Computed values

an O vacancy near the interface of amorphous SiO2 on amorphous InGaZnO4 (model 2), 1.8 Å into the amorphous SiO2 from interface 2, at a site bonded to 1 In + 1 Si
functional: DFT-HSE06
remark: one site in one model; one charge is only metastable; not converged with the cell's size; this method missed its lab check
(+2/+1) charge transition level above the a-InGaZnO4 VBM: 3.39 eV
conduction band minimum of amorphous InGaZnO4 minus the (+2/+1) charge transition level: -0.76 eV
(+2/+1) charge transition level above the a-SiO2 VBM: 4.21 eV
conduction band minimum of amorphous SiO2 minus the (+2/+1) charge transition level: 3.26 eV
(+2/0) charge transition level above the a-InGaZnO4 VBM: 2.79 eV
conduction band minimum of amorphous InGaZnO4 minus the (+2/0) charge transition level: -0.17 eV

copper substituting for gallium near the interface of amorphous Al2O3 on amorphous InGaZnO4, 1.9 Å into the amorphous InGaZnO4 from interface 1
functional: DFT-r2SCAN
remark: one site in one model; one charge is only metastable; the glass itself may hold the carrier; includes a wider rearrangement of the stack; its depth differs with its charge; the same calculation in HSE06 missed its lab check
(+1/0) charge transition level above the a-InGaZnO4 VBM: -0.35 eV